Computed values

AgCrSeTe (R3m, rhombohedral), (0001) plane strained biaxially by +1.5%
functional: PBEsol
total magnetic moment per atom: 0.75 Bohr magnetons per atom

ZnHgI4 (P-4m2, tetragonal), (001) plane strained biaxially by +1.2%
functional: PBE+D3(BJ)
atomic volume: 38.1 Å³ per atom